Computed values

SnCo2FeN in P4/mmm by DFT (r2SCAN) → CIELAB lightness L* 78, color coordinate a* -3, CIELAB b* 2, C*ab 3
FeCoLi2O4 in C2/c by r2SCAN+U → dNN(Co–O) 1.95 Å, dNN(Fe–O) 2.01 Å, dNN(Li–O) 2.08 Å